Simulation summary

L12 TiPt$_3$ (space group #221), biaxial ε$_∥$ = -2.4%, (001) plane; MS2; density of states within about 0.2 eV of the Fermi level: 0.331 states/eV per atom; mean Fermi velocity: 3.220 10⁵ m/s
Co1 In1 Nb2 S2 (space group #6); SCAN; density of states within about 0.2 eV of the Fermi level: 0.485 states/eV per atom
niobium phosphide (space group #62), same cell size and shape as WP; LDA; density of states within about 0.2 eV of the Fermi level: 0.330 states/eV per atom
γ-Nb$_4$N$_3$ (space group #139), biaxial ε$_∥$ = +1.5%, (110) plane; PW91; density of states within about 0.2 eV of the Fermi level: 0.424 states/eV per atom
Nb1 W6 (space group #12), biaxial ε$_∥$ = +3%, (001) plane; PW91; density of states within about 0.2 eV of the Fermi level: 0.391 states/eV per atom
Ge1 Pt2 Si1 (space group #31), biaxial ε$_∥$ = +1%, (010) plane; PBE; density of states within about 0.2 eV of the Fermi level: 0.239 states/eV per atom
Co1 Ni1 O4 (space group #166), uniaxial [11$\bar{2}$0] strain of -1.5%; PBE+D3(BJ); density of states within about 0.2 eV of the Fermi level: 0.395 states/eV per atom; spin polarisation near the Fermi level: -72.30 %; largest spin moment on one atom: 0.741 μB; energy relative to the unstrained cell: 2.105 meV/atom; uniaxial stress, positive in tension: -4.256 GPa
Pd1 Pt1 Si2 (space group #4), same cell size and shape as CoPdSi$_2$; SCAN; density of states within about 0.2 eV of the Fermi level: 0.235 states/eV per atom
A15 V3Au (space group Pm-3n); TPSS; density of states within about 0.2 eV of the Fermi level: 1.732 states/eV per atom
Cu1 Ru3 (space group #25); r²SCAN+rVV10; density of states within about 0.2 eV of the Fermi level: 1.153 states/eV per atom; mean Fermi velocity: 2.962 10⁵ m/s
Cd1 Mn3 Te4 (space group #164), under 1.5 GPa pressure; PBEsol (remark: doubtful); density of states within about 0.2 eV of the Fermi level: 0.182 states/eV per atom; spin polarisation near the Fermi level: 7.29 %
Mo1 N4 Ti2 Zr1 (space group #160), +3.38% shear, axes [0001] and [1$\bar{1}$00]; r²SCAN; density of states within about 0.2 eV of the Fermi level: 0.444 states/eV per atom